DFT results

We ran PBEsol + dilute-defect thermodynamics on Mo5Si3 (space group No. 140) (0.2 at% Mo above stoichiometry) (remark: the same calculation in r2SCAN missed its lab check on diffusion in compounds) and found that its E_a,eff for V_Mo-mediated diffusion along [001] at 300 °C (formation + migration) is 3.71 eV, its E_a,eff for V_Si-mediated diffusion along [001] at 300 °C (formation + migration) is 1.77 eV, its Q_eff ∥ c (300 °C, Mo antisite-vacancy pair, formation + migration) is 4.58 eV, its Q_eff ∥ c (300 °C, Si antisite-vacancy pair, formation + migration) is 6.94 eV, its c-axis effective activation energy for diffusion mediated by Mo interstitials at 300 °C, E_f + E_m is 6.52 eV and its c-axis effective activation energy for diffusion mediated by Si interstitials at 300 °C, E_f + E_m is 5.78 eV. When the seventh intermediate in the aqueous cleavage of the Si-N bond of Si(NHSiH3)F2-NHSiH3 (a cluster model of silicon nitride) by water (helped by H3PO4) (3 further explicit waters, etchant at 1 mol/L, associative path; at this point: adduct) is calculated with B3LYP-D4/C-PCM, the silicon–nitrogen separation along the bond to the leaving group is 1.988 Å, the new-bond length d(Si–O) is 1.675 Å and the bond angle between the newly attached and departing groups is 87 degrees. We ran harmonic transition-state theory on optB88-vdW//rev-vdW-DF2 on the surface reaction HCl* + O* → OH* + Cl* on the Co/Si-terminated CoSi2(110) surface (remark: the same calculation in rev-vdW-DF2 missed its lab check on barriers; a lower minimum lies just before the saddle) and found that its log10 of the site-normalized forward rate constant in s⁻¹ at unit coverages, 200 °C is 13.0, its log10 of the site-normalized forward rate constant in s⁻¹ at unit coverages, 300 °C is 13.0 and its log10 of the site-normalized forward rate constant in s⁻¹ at unit coverages, 400 °C is 12.7. We ran HSE06-D3(BJ)//r2SCAN+rVV10 on the reaction O-H* + (O)2HfCl2* → (O)3HfCl* + HCl (later ligand exchange; following O-H* + HfCl4 → O-HfCl3* + HCl and then O-H* + O-HfCl3* → (O)2HfCl2* + HCl; the grafted Hf is bonded to two O and two OH of the surface) on hydroxylated α-Al2O3(0001), with 15.3 bridging OH per nm² (1.37 nm² cell) (remark: r2SCAN+rVV10 missed its lab check on barriers; no saddle was found) and found that its forward reaction barrier, E_a,fwd is 1.31 eV and its overall kinetic barrier for reaction and desorption (largest cumulative climb between any state and a later one) is 1.31 eV. We ran rev-vdW-DF2 on As in place of one Rh atom 1.2 Å below the Rh(110) surface (As relaxes off the site) (remark: this method missed its lab check on pure metals) and found that its substitution energy of As for Rh (As referenced to gas-phase AsH3 minus 3/2 H2, Rh to solid Rh) is -1.97 eV and its ΔE_seg (this site minus the equivalent site at 5.2 Å depth) is -1.03 eV. We ran HSE06 on the v_Si-P_Ge complex in zinc-blende SiGe (an ordered alloy, charge -1, spin 1, about C3v symmetry, nucleus: Ge with 3 Si at 2.41 to 2.43 Å, with the most spin, mean of 3 alike) (remark: the ground state is unsure; the isotropic part lacks core polarization) and found that its a_iso(⁷³Ge) is -116 MHz and its b(⁷³Ge) (hyperfine tensor with A∥ = a + 2b) is -6.65 MHz. We ran r2SCAN+rVV10 on AlMe adsorbed on α-cristobalite SiO2(101) with 4.9 single silanols per nm² (coverage 0.61 per nm², intact) and found that its shortest bond from adsorbate Al to surface O is 2.23 Å, its maximum adsorption-induced Al–C bond length change is 0.019 Å and its maximum adsorption-induced C–H bond length change is 0.003 Å. We ran r2SCAN+rVV10 on rescaled rev-vdW-DF2 geometries on outward migration of nitrogen at Ru(0001) (least tightly bound of 3 adsorbed N per cell (5.2 per nm²), returning to its most stable surface site from its most stable site up to 2.15 Å below, with the others kept on the surface) (remark: not checked against measurements) and found that its E_a (overall, without ZPE) is 0.97 eV. We ran PBE0-D3(BJ)//ωB97X-D3(BJ) on the gas-phase conversion of NiCl2 to Ni(HCOO)Cl via protonolysis by HCOOH with release of HCl (remark: the same calculation in ωB97M-V missed its lab check on transition metals' reaction enthalpies) and found that its H(products) − H(reactants) at 298 K is 7.9 kJ mol⁻¹. When solid Cu(hfac)2 (P-1 molecular crystal with 1 formula unit in the primitive unit cell) is calculated with rev-vdW-DF2 (remark: this method missed its lab check on differences between like compounds; melting and decomposition are ignored; this method overstates metal-organics' vapor pressures, on average over tenfold; a very soft mode may overstate the entropy and pressure; this functional's sublimation energies depend on the pseudopotentials), the decimal logarithm of the saturated vapour pressure in Pa at 0 °C is -1.3, the decimal logarithm of the saturated vapour pressure in Pa at 25 °C is 0.4, the decimal logarithm of the saturated vapour pressure in Pa at 50 °C is 1.8, the decimal logarithm of the saturated vapour pressure in Pa at 100 °C is 4.1 and the sublimation temperature T_sub at a vapour pressure of 1 mmHg is 329 K. We ran ωB97M-V//ωB97X-D3(BJ) on gaseous SiF3(NH2) (name: aminotrifluorosilane) (remark: not checked against measurements) and found that its VIE is 11.46 eV and its adiabatic ionisation potential (AIP) is 10.67 eV. We ran ωB97M-V//ωB97X-D3(BJ) on the reaction Zn(SiCl3)Cl(g) + e⁻ → Zn(SiCl3)(g) + Cl⁻(g) (remark: not checked against measurements) and found that its thermodynamic threshold (T = 0 K) is 0.91 eV. When an O atom (bonded to 4 In; 3.29 Å from the defect) at an O vacancy holding two H (charge 0; as two H on metals; the missing O was bonded to 4 In; nearest metals In at 2.0 Å, In at 2.1 Å, In at 2.9 Å, In at 3.2 Å and In at 3.6 Å) in a-In2O3 is calculated with r2SCAN (remark: not checked against measurements; a learned potential made the glass; the structure isn't a minimum in HSE06; with the core hole its sign may differ), the initial-state oxygen 1s core-electron binding energy minus its mean value in the film without defects is 0.20 eV and the initial-state O 1s core-level shift (CLS) from the same atom's binding energy in the pristine structure is 0.01 eV. When the I⁻ + Ir channel in DEA to gaseous IrI is calculated with PBE0-D3(BJ)//ωB97X-D3(BJ) (remark: not checked against measurements), the thermodynamic threshold (T = 0 K) is -0.37 eV. We ran scalar-relativistic LDA on a neutral F atom interacting with a neutral Au atom in vacuum (lowest electronic state found, relative to the separated-atom limit) (remark: not checked against measurements) and found that its interatomic potential energy U(r) at r = 0.25 Å is 6836.5 eV, its interatomic potential energy U(r) at r = 0.3 Å is 4390.9 eV, its interatomic potential energy U(r) at r = 0.35 Å is 2938.2 eV, its interatomic potential energy U(r) at r = 0.4 Å is 2045.9 eV, its interatomic potential energy U(r) at r = 0.45 Å is 1465.6 eV and its interatomic potential energy U(r) at r = 0.5 Å is 1066.5 eV. We ran ωB97M-V/SMD//B3LYP-D4 on aqueous-phase Si–N bond scission via acidic hydrolysis with H3O⁺ at the Si(OH)2-NH site of a Si(OH)2NH(SiH2NH)2 ring cluster representing silicon nitride (microsolvated by 3 extra waters, 1 mol/L etchant, associative route) (remark: this method missed its lab check) and found that its E_elec(PC) rel. to isolated reactants is -124.8 kJ mol⁻¹.